Calculations on SrCa2SnO (P4/mmm) with MACE-MPA-0 (machine-learned potential) (remark: doubtful: the cell and its end members may not have kept one structure) yield a formation energy referenced to the Pm-3m phases of Ca3SnO and Sr3SnO of 19.74 meV atom⁻¹.